crystal; symmetry; system; method; remark; calculated band gap [eV]
(010)-oriented intermetallic WRh5 surface; Amm2; film 6.8 angstroms in thickness; r2SCAN meta-GGA; -; 0.0
radium cobalt nitride (RaCoN3); C2/m; (010) face, film 4.5 angstroms in thickness; HISS; -; 1.1
PdAsO4; I41md; (110) surface, 9.2 Å film; HSEsol; doubtful; 0.3
cadmium mercury zinc telluride (Cd2HgZnTe4); Amm2; -; MN12-SX; -; 1.0
(110)-oriented L21 MnPd2Sn surface; -; film 4.5 angstroms in thickness; HSE06 hybrid DFT; -; 0.0
Ca2Zn3Ge; Pmc21; (110) surface, 3.8 Å film; HISS; -; 0.0
(11-20)-oriented Sc2AsS surface; R-3m; film 3.7 angstroms in thickness; HSE06 hybrid DFT; -; 0.0
(001)-oriented intermetallic Hf2CoNi6 surface; C2/m; film 11.9 angstroms in thickness; PBEsol+DMFT; -; 0.0
intermetallic NbMo4; I4/m; -; HISS; -; 0.0
(11-20)-oriented NbTi2SiC4 surface; P3m1; film 8.1 angstroms in thickness; HSE06 hybrid DFT; -; 0.0
MgZn2Al3Sb3Te3; Cm; -; SCAN+rVV10; -; 1.8
intermetallic MoPt6Ni5; -; (001) slab, ~11 Å thick ({110} of the parent tetragonal lattice), outermost Ni replaced by Pd; DFT-LDA; -; 0.0
Hg2SiGeO6; R-3; -; M08-HX; -; 6.0
intermetallic Hf3Ru2Pd; -; (101) slab, t_film ≈ 12 Å, surface ∥ parent {310}_cubic, outermost Ru → Fe; HSE12s; -; 0.0
Cs2MoO2S2; C2/c; -; SG4; -; 2.5
intermetallic PtAg; R-3m; -; HSE06 hybrid DFT; -; 0.0
TaO2I; Cmcm; -; HSE06+D3; -; 1.5
Na5HCl4; I4/mmm; -; HSE06 hybrid DFT; -; 4.7
(11-20)-oriented Ti4AlSiC2 surface; P-6m2; film 6.1 angstroms in thickness; HSE12; -; 0.0
(110)-oriented intermetallic Rh5Pt surface; P4/mmm; film 7.6 angstroms in thickness; optB86b-vdW; -; 0.0
(100)-oriented intermetallic Ti6CoCu surface; I4/mmm; film 8.4 angstroms in thickness; DFT-LDA; -; 0.0
(001)-oriented intermetallic Sr2Pd surface; Pnma; film 19.3 angstroms in thickness; DFT-LDA; -; 0.0
(001)-oriented intermetallic CaAuGa surface; C2/m; film 10.7 angstroms in thickness; HSEsol; -; 0.0
(11-20)-oriented BaGaGeH surface; P3m1; film 4.3 angstroms in thickness; HISS+SOC; -; 1.1